Calculated properties

| Formula | Space group | Case | Theory | Remark | Result |
|---|---|---|---|---|---|
| ZrIn2Ga | I4/mmm | (100) surface, 6.1 Å film | PBEsol | - | near-Fermi-level density of states (DOS, window half-width ≈ 0.2 eV) 0.725 states/eV per atom |
| Cu2ReCo3Si3 | Amm2 | - | r2SCAN | doubtful: the cell and its end members may not have kept one structure | alloy formation enthalpy from the P-62m parent compounds ReCoSi and CuCoSi 29.23 meV atom⁻¹ |
| tetragonal CuGa3As2Te2 | P-4m2 | - | HSE06 | - | calculated max. energy gap near EF 0.884 eV; calculated energy of the lowest unoccupied state relative to the highest occupied state 0.884 eV |
| trigonal Sr5V4O15 | P-3m1 | - | PBEsol | - | electron effective mass m* 0.90 mₑ |